Calculations on the reaction O-H* + HfCp(NMe2)3 → O-Hf(C5H5)(NMe2)2* + HNMe2 (with further changes of bonds; HfCp(NMe2)3 = (cyclopentadienyl)tris(dimethylamido)hafnium) on TiN(111) surface with a full O monolayer at bulk-continuation N sites, one in three O present as O-H (0.93 nm² cell) with r2SCAN+rVV10 (remark: not checked against measurements; other bonds change too; the gaseous product is hardly bound there) yield a reaction energy (from the separated reactants to the adsorbed products) of -2.15 eV.